DFT results

crystal & symmetry & theory & result \\
\hline
NC-Si-CH2-Si-NH2 dimer configuration (strain ε = −1%) & - & r2SCAN ΔSCF with a full core hole & Si 2p core-level shift of the right atom 0.58 eV \\
PbHg2Au2 & No. 139 & r2SCAN meta-GGA & formation energy per atom 0.03 eV per atom \\